We ran HSE06 on r2SCAN+rVV10 geometries on a free-standing (010) slab of polar orthorhombic (Pca21) Hf<sub>0.5</sub>Zr<sub>0.5</sub>O<sub>2</sub> with 2 cation layers (spontaneous polarization along c, Hf and Zr on alternating atomic planes, 2:1 F-for-O exchange, 2 O replaced per 27 Å² of each surface) (remark: not checked against measurements; it may have no barrier to the lower form; only metastable; the k-mesh can miss a band edge) and found that its electron affinity E<sub>vac</sub> − E<sub>C</sub> (bulk E<sub>C</sub>, avg. of both faces) is 5.15 eV.

We ran r2SCAN+rVV10 on a free-standing (-111) film of 8 cation layers cut from monoclinic (P21/c) HfO2 (with 4 × (O replaced by 2 F) on each face per 44 Å² cell) (remark: not checked against measurements; the k-mesh can miss a band edge) and found that its electron affinity E<sub>vac</sub> − E<sub>C</sub> (bulk E<sub>C</sub>, avg. of both faces) is 5.42 eV.

When a free-standing (110) slab of polar orthorhombic (Pca21) ZrO<sub>2</sub> with 8 cation layers (polar axis [001], Cl-substituted surfaces, 1 O per 37 Å² on each face exchanged for 2 Cl apiece) is calculated with one-shot HSE06 on r2SCAN+rVV10 orbitals and geometries (remark: not checked against measurements; the k-mesh can miss a band edge), the electron affinity E<sub>vac</sub> − E<sub>C</sub> (bulk E<sub>C</sub>, avg. of both faces) is 3.92 eV.